{"compound": "BN/Al3Ta(110) (Al-terminated)", "method": "optB88-vdW//rev-vdW-DF2", "remark": "the same calculation in rev-vdW-DF2 missed its lab check", "formation energy w.r.t. BH3(g) + NH3(g) + H2(g) [eV]": -0.95}